Simulation summary

compound; symmetry; theory; vibrational free energy (50 K) [meV/atom]; vibrational free energy (100 K) [meV/atom]; vibrational free energy (200 K) [meV/atom]; vibrational free energy (298 K) [meV/atom]; vibrational free energy (600 K) [meV/atom]; vibrational free energy (1000 K) [meV/atom]
La2Ni2O5; #84; r²SCAN+U; 60; 59; 49; 32; -58; -233
GaSe2; #2; r²SCAN+rVV10; 27; 22; -2; -36; -185; -442
SrAl2Sb2O7; #155; r2SCAN; 70; 68; 57; 38; -54; -229
Ca2Pd3Ge; R-3m; r2SCAN; 25; 21; -2; -35; -182; -436
B2 TiTc; -; r2SCAN; 38; 36; 22; -2; -117; -329
MgGaMoO4; #74; r²SCAN+U; 72; 71; 65; 52; -24; -179
SrGa2O4; P21/c; r2SCAN; 64; 62; 51; 32; -62; -243
Ag2Ga2Se3S; #5; r2SCAN; 27; 20; -4; -40; -193; -454
SbSiSe3; #148; r²SCAN+rVV10; 30; 25; 1; -32; -179; -432
Ga2Al2GeO8; C2/m; r2SCAN; 83; 82; 77; 66; -1; -144
Zn(NO3)2·2H2O; P21/c; r²SCAN+rVV10; 156; 154; 146; 133; 64; -71
Ti2Ge3Si; Pmma; r2SCAN; 40; 38; 24; 1; -112; -321